Task: estimate the GGA-PBE result for a sheet of BiSbS3.
Answer: mean distance to the nearest neighbour 2.755 Å, height between the outermost atoms 6.581 Å, lattice constant a 3.985 Å and mean distance from the S site to its first shell of neighbours 2.833 Å